Computed values

Task: estimate the PBEsol on rescaled r2SCAN geometries result for vacancy-trapped chlorine in Mo (Im-3m) (chlorine with 9 Mo in its first coordination shell) (remark: not checked against measurements).
Answer: vacancy trapping energy of interstitial chlorine neglecting zero-point energy (positive when trapping is favorable) 6.11 eV and Eb(Cl–vacancy) for interstitial Cl (positive = bound, incl. r²SCAN ZPE) 6.15 eV

Q: What does r2SCAN + T-matrix and Boltzmann transport give for B(i) in beta-Si3N4 (charge state +1, free-carrier scattering neglected, defect concentration 1 × 10²⁰ cm⁻³, directionally averaged) (remark: this method missed its lab check on dopants that give free carriers; the defect's scattering is probably a little low; this method makes the pure crystal's conductivity far too high)?
A: The κ_lat at 300 K with defect-induced IFC changes alone (defect mass set to zero) is 108 W/m-K.

Task: estimate the GGA-PBEsol result for rutile TiO2 with 4 Ti replaced by Sn in a supercell of 8 formula units (one SQS supercell relaxed to zero stress, Cm symmetry, parent rutile axes, a ≤ b) (remark: the same calculation in r2SCAN+rVV10 missed its lab check; the cell is polar, so this may be a frozen ferroelectric's response; undoped rutile TiO2 comes out much too soft).
Answer: soft-mode wavenumber along a 91 1/cm, ω_soft (E ∥ b) 91 1/cm, soft TO mode frequency for E ∥ c 125 1/cm, fractional soft-mode contribution to ε_ion along a 0.18, fractional soft-mode contribution to ε_ion along b 0.18 and soft-mode dielectric strength normalised to the sum over all polar phonons (E ∥ c) 0.33

Q: What does HISS give for H_i near the SiO2/4H-SiC interface, polar (0001) and (000-1) faces (4.1 Å into the amorphous SiO2 from interface 2, the C face, (000-1), of 4H-SiC against SiO2, bonded to 1 O at charge +1, bonded to 1 Si at charge -1) (remark: one site in one model; a metastable level in HSE06; the same calculation in HSE06 missed its lab check)?
A: The +1/0 CTL referenced to the 4H-SiC VBM is 3.36 eV and the 0/-1 CTL referenced to the 4H-SiC VBM is 2.61 eV.

Q: What does LAK on r2SCAN geometries give for an In atom (bonded to 5 O at 2.10 to 2.27 Å) in a-InGaZnO4 (cooling rate 3 K/ps) (quenched structure 5, no defects) (remark: such values missed their lab check, which had only other elements; a learned potential made the glass; the sign means little, as η is near 1)?
A: The ¹¹⁵In nuclear quadrupole coupling constant (C_Q) is 127 MHz.

Task: estimate the r²SCAN result for P(Al) in α-Al2O3 (R-3c) (net magnetization 0 μB (q = -2), 1 μB (q = -3)) (remark: one charge is never the lowest (negative U)).
Answer: mass-weighted atomic displacement between the relaxed -2 and -3 charge states 2.97 amu^½ Å and maximum atomic displacement between charge states -2 and -3 0.35 Å

Q: What does detailed balance with unit sticking on r2SCAN+rVV10//rev-vdW-DF2 give for HCl* on Si-terminated NbSi2(10-12) (remark: the same calculation in rev-vdW-DF2 missed its lab check on binding energies)?
A: The log₁₀ of the desorption rate coefficient in s⁻¹ at 200 °C is 11.9, the log₁₀ of the desorption rate coefficient in s⁻¹ at 300 °C is 12.1 and the log₁₀ of the desorption rate coefficient in s⁻¹ at 400 °C is 12.3.

Q: What does PBE0-D3(BJ)//ωB97X-D3(BJ) give for dissociative ionization of gaseous BCl(OH)2 by electron impact to give BCl(OH) + OH⁺ + 2 e⁻ (remark: not checked against measurements)?
A: The thermochemical threshold at 0 K is 19.07 eV.

Task: estimate the r²SCAN result for Bi(As) in ZB GaAs (zero net charge).
Answer: Bi–Ga distance to the 4 nearest Ga neighbors 2.64 Å and radial force constant kr between Bi and each of its 4 nearest Ga neighbours 6.5 eV/Å²

Q: What does r2SCAN on r2SCAN+rVV10 geometries give for a surface Sn atom (bonded to F and 5 O; 1.9 Å below the surface's top heavy atom; one of 6 alike) of fluorinated rutile SnO2(110) surface (4.7 terminal F/nm², 4.7 bridging F/nm²)?
A: The ground-state QTAIM charge of Sn is 2.61 e and the QTAIM charge of Sn in the presence of the core hole, including the hole's charge is 2.95 e.

Task: estimate the r²SCAN result for InP (F-43m) at a substitutional Mg doping level of 3.1×10²⁰ cm⁻³ (In-site dopant fraction x = 1.56%) (periodically repeated neutral impurity, at the pure host's r2SCAN+rVV10 lattice constants, SOC not included) (remark: the same calculation in HSE06 missed its lab check).
Answer: calculated shift in band-gap energy when the undoped host is given as many holes, balanced by a uniform negative background charge 0.006 eV, absorption-edge blueshift for the pristine host with as many holes and a uniform compensating background 0.219 eV, m*_opt (undoped host + jellium, same hole concentration) 0.497 mₑ and unscreened plasma frequency ħω_p (undoped host, same hole density, compensating jellium) 0.922 eV

Task: estimate the G₀W₀@r2SCAN + r2SCAN relaxation energies result for B(i) in fluorite CaF2 (remark: a lower state may be missing; an unsure finite-size correction; the host's gap may be too narrow; not converged with the cell's size; not checked against measurements).
Answer: (3+/1+) charge transition level above the VBM 6.85 eV

Q: What does ωB97M-V//ωB97X-D3(BJ) give for gaseous Cu(OEt) (name: ethoxocopper)?
A: The O 2p AO contribution to the ionized MO (vertical ionization) is 70 %, the Cu 3d AO contribution to the ionized MO (vertical ionization) is 13 %, the H 1s AO contribution to the ionized MO (vertical ionization) is 10 %, the C 2p AO contribution to the ionized MO (vertical ionization) is 4 % and the hole-orbital RMS radius (vertical ionisation) is 1.4 Å.

Task: estimate the DD-PBE0 result for nitrogen incorporated in place of oxygen in an amorphous oxide of In, Ga and Zn in the atomic ratio 3:2:1 (O site, original bond lengths Ga–O 1.87 Å, Zn–O 2.04 and 2.09 Å, In–O 2.10 Å, EF at the CBM, referenced to ½N2 and ½O2) (remark: a learned potential made the glass; not checked against measurements, and a related check on crystals missed; one site in one model).
Answer: formation energy in charge state -1 3.59 eV

Q: What does r²SCAN give for an O atom (bonded to 2 In, 1 Ga and 1 Zn; 2.68 Å from the defect) at an O vacancy holding one H (charge -1; as H on metal; the missing O was bonded to 2 In and 2 Zn; nearest metals Zn at 2.0 Å, In at 2.1 Å, In at 2.3 Å, Zn at 2.4 Å and Ga at 2.7 Å) in amorphous InGaZnO_x (In/Ga/Zn molar ratio 2/1/2) (remark: not checked against measurements; a learned potential made the glass; it may ionize in a larger cell; metals trap two of the electrons, and in HSE06 such forms are almost never as stable as charge +1; without the cell's charged background, about 0.2 eV higher per unit of positive charge; with the core hole its sign may differ)?
A: The ΔEB(O 1s, initial state) with respect to the pristine-film O average is 0.12 eV and the initial-state O 1s core-level shift (CLS) from the same atom's binding energy in the pristine structure is 0.06 eV.

Task: estimate the harmonic transition-state theory on optB88-vdW//rev-vdW-DF2 result for the reaction Pt(acac)2* → Pt(CH3C(O)CHC(CH2)O)(acac)* + H* on Si-terminated PtSi(011) (axes b < a < c) (acac: acetylacetonate) (remark: the same calculation in rev-vdW-DF2 missed its lab check on barriers).
Answer: log10 of the forward rate constant in s⁻¹ at 200 °C 1.3, log10 of the forward rate constant in s⁻¹ at 300 °C 2.9, log10 of the forward rate constant in s⁻¹ at 400 °C 4.1, log10 of the reverse rate coefficient in s⁻¹ per surface site at 300 °C, for unit coverages of the reacting species -18.8 and log₁₀ of the surface reaction probability per collision from the gas phase at 300 °C 0.0

Task: estimate the r2SCAN + T-matrix and Boltzmann transport result for Au(Ge) in alpha-Ge (-1 charge state, 1 × 10²⁰ defects per cm³, excluding phonon scattering by free carriers) (remark: this method missed its lab check on dopants that give free carriers; rough, as its electronic state depends on the k-points; sensitive to a small gap between the defect's levels).
Answer: ⟨τph-def⁻¹⟩ at 0.5 THz 0.64 ns⁻¹, ⟨τph-def⁻¹⟩ at 1 THz 33 ns⁻¹, ⟨τph-def⁻¹⟩ at 1.5 THz 290 ns⁻¹, ⟨τph-def⁻¹⟩ at 2 THz 130 ns⁻¹, ⟨τph-def⁻¹⟩ at 3 THz 81 ns⁻¹ and ⟨τph-def⁻¹⟩ at 4 THz 30 ns⁻¹

Task: estimate the ωB97X-D3(BJ) result for the activated complex in the gas-phase reaction between MoCl5 and Si(CH3)(OSiH3)3 yielding Mo(CH3)Cl4 and SiCl(OSiH3)3 (doublet path; second reactant: a molecular model of a methyl; surface modeled: a low-k organosilicate).
Answer: absolute frequency of the imaginary mode 107 1/cm, sum of Hirshfeld atomic charges Σq over the fragment from reactant 1 -0.16 e and net spin population on the first reactant fragment 1.01

Task: estimate the r2SCAN on r2SCAN+rVV10 geometries result for a Si atom (in a molecule with no bond to the surface; bonded to N and 3 C) of intact adsorbed trimethyl(pyrrolidino)silane on α-cristobalite SiO2(101) with 4.9 Q³ silanols/nm² (0.61 nm⁻² coverage).
Answer: ground-state QTAIM charge of Si 2.85 e, QTAIM charge of Si in the presence of the core hole, including the hole's charge 2.09 e and Bader electrons gained by the adsorbate upon core-hole creation (overestimates the charge transfer) 0.06

Q: What does HSE06 give for tetragonal ZrO2 in P42/nmc with Al at 6.25% of the cation sites, compensating O vacancies at 1.56% and non-compensating O vacancies at 3.12% of the O sites (no applied stress, one SQS realization with cell contents Zr30Al2O61) (remark: the same calculation in r2SCAN+rVV10 missed its lab check)?
A: The mean static relative permittivity at constant strain is 40.7, the lowest eigenvalue of the clamped static dielectric tensor is 20.2, the intermediate principal static dielectric constant at constant strain is 45.9 and the highest principal static relative permittivity at constant strain is 56.0.

Task: estimate the RPBE on r2SCAN geometries result for manganese diffusion by exchange with a vacancy in NiAl (Pm-3m) (substitutional on the Ni site, paired with V_Ni) (remark: not checked against measurements; an upper bound; activation energies built on it missed their lab check).
Answer: barrier to long-range 3D migration 2.44 eV and maximum saddle-point energy of the dopant-moving jumps, with the lowest dopant–vacancy pair as zero 1.88 eV

Task: estimate the r²SCAN result for H(i) in wurtzite BeO (charge -1, C3v symmetry, local vibrational mode: the 2nd highest of 2).
Answer: harm. freq. 1686 1/cm and harmonic frequency with the defect's H replaced by D 1230 1/cm

Task: estimate the a collision-limit estimate on r2SCAN-D4//PBE0-D3(BJ) result for the gas-phase reaction In(NMe2)2(OiPr) → In(NMe2)2 + OiPr (remark: not checked against measurements).
Answer: log10 of the upper limit to the high-pressure-limit rate constant (s⁻¹) at 200 °C -9.4, log10 of the upper limit to the high-pressure-limit rate constant (s⁻¹) at 300 °C -4.3 and log10 of the upper limit to the high-pressure-limit rate constant (s⁻¹) at 400 °C -0.6

Q: What does GGA-PBEsol give for rutile TiO2 with 2 Ti replaced by La and 1 by Mo in a supercell of 8 formula units (lowest-energy arrangement identified, zero stress, space group P1, ideal rutile cell setting with a ≤ b) (remark: the same calculation in PBEsol on the r2SCAN+rVV10 structure missed its lab check; the rutile cell is partly reconstructed)?
A: The electronic contribution to the permittivity along a is 5.12, the ε∞ (E ∥ b) is 5.03 and the ε∞ (E ∥ c) is 5.37.

Task: estimate the LDA result for polar o-ZrO2 with 6.25% of the cations replaced by C (unstressed, one Zr30C2O64 SQS, uniform polarization inversion, SA-type oxygen displacement across the cation planes, Pbcm structure on the path) (remark: not checked against measurements).
Answer: polarization switching barrier 207.4 meV per formula unit, energy difference between the reversed and initial states at fixed dopant positions 0.1 meV per formula unit and spontaneous polarization Ps (half the switched charge along c) 71.6 μC/cm²

Q: What does rev-vdW-DF2 give for P_Si in WSi2(112) (tetragonal phase, Si termination, depth 2.5 Å)?
A: The signed vertical distance of P above the clean slab's top atoms is -2.52 Å, the P offset from the lattice site is 0.03 Å, the distance from the phosphorus atom to its nearest tungsten neighbor is 2.55 Å, the distance from the phosphorus atom to its nearest silicon neighbor is 2.60 Å, the q_Bader(P) is -0.69 e and the maximum host-atom displacement is 0.10 Å.

Q: What does HISS give for interstitial H near the interface of amorphous Al2O3 on amorphous In3GaZn2O8 (2.5 Å into the amorphous In3GaZn2O8 from interface 1, bonded to 1 O at charge +1, bonded to 1 O at charge -1) (remark: one site in one model; shallow levels aren't counted)?
A: The stable charge state across the a-In3GaZn2O8 band gap is 1 e.

Task: estimate the HISS result for interstitial Ir in wurtzite GaN (P63mc) (net spin 0 μB at charge +3 and 1 μB at charge +2, in a metastable form at charge +2) (remark: one charge is never the lowest (negative U); the carrier changes its orbital on the way; from an extrapolated curve; such barriers missed their lab check, and real ones can be far lower).
Answer: height of the crossing point above the initial-state minimum in the configuration coordinate diagram, electron capture at q = +3 0.22 eV

Task: estimate the RPBE on r2SCAN+rVV10 geometries result for one Nb atom on free-standing monolayer 1H-WSe2 with one W vacancy (remark: not checked against measurements; a trap on the path costs more to leave; from below, a trap on the path costs more to leave; leaving the opening costs more).
Answer: crossing barrier from the upper face to the lower face, with the landed adatom as initial state 0.01 eV and energy barrier for penetration through the sheet from below, measured from the landing site 0.01 eV

Q: What does rev-vdW-DF2 give for Ni-substituted Al(111) (one host atom replaced in the top layer) (remark: this method missed its lab check on pure metals)?
A: The substitution energy E_sub (Ni from FM bulk Ni, Al to bulk Al) is -0.54 eV and the segregation energy E_seg with respect to the same type of site at a depth of 4.7 Å (negative if this site is favoured) is 0.17 eV.

Q: What does scalar-relativistic r2SCAN give for the isolated neutral Co–In diatomic system (lowest-lying state found, unrestricted orbitals)?
A: The ⟨S²⟩ value at R = 1.3 Å is 0.12, the ⟨S²⟩ value at R = 1.4 Å is 0.41, the ⟨S²⟩ value at R = 1.5 Å is 2.10, the ⟨S²⟩ value at R = 1.6 Å is 2.12, the ⟨S²⟩ value at R = 1.8 Å is 2.23 and the ⟨S²⟩ value at R = 2 Å is 2.05.

Task: estimate the harmonic transition-state theory on rev-vdW-DF2 result for Si2H6* → SiH3SiH2* + H* on Mo-precovered, Si-terminated tetragonal MoSi2(112) (19.4 Mo/nm²) (periodic surface cell of 1.24 square nanometres) (remark: this method missed its lab check on clean surfaces' barriers; the surface itself rearranges; the layer rearranges into a lower form than its reference; an adsorbed state may be short-lived; it may split as it lands; only an estimate, as no saddle converged).
Answer: log10 of the forward rate constant in s⁻¹ at 200 °C 12.7, log10 of the forward rate constant in s⁻¹ at 300 °C 12.8 and log10 of the forward rate constant in s⁻¹ at 400 °C 12.9